Computed values

Crystal	Case	Theory	Remark	Result
α-cristobalite SiO2(101) with 4.9 Si-H per nm²	reaction Ru(PhEt)(Et-chd) → RuC16H22(H)* (in which its Ru-C bond parts, with what it took from the surface in brackets; Ru(PhEt)(Et-chd) = (1-ethyl-1,4-cyclohexadiene)(ethylbenzene)ruthenium), 1.63 nm² cell	optB88-vdW//r2SCAN+rVV10	not checked against measurements	reaction energy with the products still adsorbed, referenced to the separated reactants -0.72 eV
model native oxide of Mo: a-MoO3, 4.1 OH nm⁻²	reaction Ru(EtCp)2 → C14H17Ru* + H* (by C-H scission, and then H2O leaves to the gas; Ru(EtCp)2 = bis(ethylcyclopentadienyl)ruthenium) at a full inhibitor layer of 3-hexyne (bound by hexyne + H* → C6H11*; 2.7 per nm²), less one molecule per cell,, 1.46 nm² cell	HSE06-D3(BJ)//r2SCAN+rVV10	not checked against measurements; one patch of a glass that a learned potential made	reaction energy with the products still adsorbed, referenced to the separated reactants -0.73 eV; reaction energy from the separated reactants to the separated products -0.01 eV